Calculated properties

aqueous conversion of [LaBr(H2O)7]²⁺ (dodecahedral, singlet) to [LaBr(H2O)8]²⁺ (capped square antiprismatic, singlet), reaction balanced with liquid water
functional: ωB97M-V/SMD//B3LYP-D4 with 12 explicit outer waters and a learned potential's vibrations
remark: not checked against measurements; unsure by about 10 kJ/mol; a species often fell apart among outer waters
standard Gibbs free energy change at 25 °C: 15.0 kJ/mol